Calculated properties

Calculations on a C atom (in C4F6; bonded to 2 F and C, and to O of the surface) of reacted hexafluorobutadiene (inserted into a surface Si-O bond) on dehydrated amorphous SiO2 with strained, exposed Si sites and 1.4 free OH/nm² (surface coverage 0.69 nm⁻²) with HSE06 ΔSCF on r²SCAN+rVV10 geometries (remark: not checked against measurements; one small patch, and a learned potential made the glass; the surface is metastable, as it has a lower form; other products may be lower) yield a core-level C 1s binding-energy shift (relative to C bonded to 2 F and C in gaseous C4F6) of 1.30 eV.